Computed values

free-standing TiO2(001) thin film (rutile, P42/mnm, 3 cation layers), adsorbate-free, no symmetry breaking allowed / HSE06 on r²SCAN+rVV10 geometries (remark: not checked against measurements; these methods wrongly put other TiO2 phases below rutile; keeps its phase only while its symmetry is held) / energy relative to the bulk rutile (P42/mnm) phase 1885.5 meV per cation